Simulation summary

Calculations on rhombohedral BiInS3 [No. 148] with PBEsol yield an elastic Debye temperature θD of 216.9 K.
With r2SCAN, we obtain for trigonal Pb3Hf2TiO9 [No. 156] a mean atomic volume of 13.7 Å³ per atom.
Calculations on cubic IrSbTe [No. 198] with PBEsol (remark: without LO-TO splitting) yield a top zone-centre optical mode of 205 1/cm.
Calculations on rhombohedral AuInO2 [No. 166] with PBEsol yield a ΔHf of -1.00 eV/atom.